First-principles data

Formula	Symmetry	Case	Functional	Result
AgBiBr4	Imma	-	r2SCAN+rVV10	density 5.59 g/cm³; energy above competing phases 20 meV/atom; cohesive energy 2.61 eV/atom
FeNi2P2	C2/m	no spin	r2SCAN	volume 11.2 Å³/atom
monoclinic Ba1 Cl2 O4	C2	-	HSE06, on the structure from r2SCAN, of the electrons alone, at long wavelengths	birefringence in HSE06 0.271; refractive index in HSE06 1.642
orthorhombic Ca1 Ga1 Li1	Pnma	wavelength: 350, thickness: 10	PBEsol	least plasma energy over polarisations 3.42 eV; ratio of the second-greatest to the greatest of the three principal plasma energies 0.99; reflectance at 350 nm 38 %; plasmonic quality −ε1/ε2 at 350 nm 0.34; lightness L* 86; redness a* -1
hexagonal La1 P1 Rh1	P6_3/mmc	-	PBE	energy of formation -1.25 eV/atom
SrCa7Pd2	C2/m	-	r2SCAN	mean absorption of a small sphere in water from 700 to 1350 nm 5.6 μm² per μm³; mean absorption of a small sphere in water from 400 to 700 nm 59.9 μm² per μm³
monoclinic O4 Rh1 V1	Cc	-	r2SCAN	net moment 0.00 μB/atom
monoclinic P2 Rb1 S6 Sb1	P2_1	-	r2SCAN+rVV10	density 3.02 g/cm³; energy above competing phases -34 meV/atom; cohesive energy 3.51 eV/atom
orthorhombic Y3 Zn11	Immm	-	r2SCAN	spin polarisation of the current, negative for the minority spin 0.0 %; lowest plasma frequency of any direction 3.48 eV; highest plasma frequency of any direction 5.12 eV; resistivity times mean free path 16.3 10⁻¹⁶ Ω m²; resistivity times mean free path, along the best axis 11.7 10⁻¹⁶ Ω m²; resistivity times mean free path, along the worst axis 22.0 10⁻¹⁶ Ω m²
rhombohedral Bi1 Na1 O3	R3c	temperature: 300	Boltzmann equation in PET-MAD, on a structure that the potential relaxed and DFT didn't	share of the lattice thermal conductivity that is tunnelling between modes at 300 K by the Boltzmann equation in a learned potential 8 %; share of the heat-carrying phonons' scattering that is by four-phonon collisions at 300 K by the Boltzmann equation in a learned potential 9 %; free path beyond which half of the heat is carried at 300 K by the Boltzmann equation in a learned potential 26.3 nm
monoclinic Ga1 Mo1 O4	C2/m	-	r2SCAN, of the electrons alone	birefringence 0.673; refractive index 2.586
trigonal Ac1 H1 Li1 Sb1	P3m1	-	DD-r2SCANH with spin-orbit coupling	excess of the least direct gap over the band gap by DD-r2SCANH 0.00 eV
cubic Bi1 F6 H3	Pm-3	-	HSE06	net moment 0.00 μB/atom
tetragonal Ca1 Si2 Tc2	I4/mmm	-	r2SCAN	shear modulus 43.8 GPa; Young's modulus 118 GPa
tetragonal Ga1 Ni1 Ta4	P4/mcc	-	r2SCAN	spin polarisation of the current, negative for the minority spin 0.0 %; lowest plasma frequency of any direction 2.11 eV; highest plasma frequency of any direction 3.04 eV; resistivity times mean free path 25.2 10⁻¹⁶ Ω m²; resistivity times mean free path, along the best axis 17.7 10⁻¹⁶ Ω m²; resistivity times mean free path, along the worst axis 31.9 10⁻¹⁶ Ω m²
hexagonal Ca1 Pt2 Zn3	P6/mmm	-	r2SCAN	net moment 0.00 μB/atom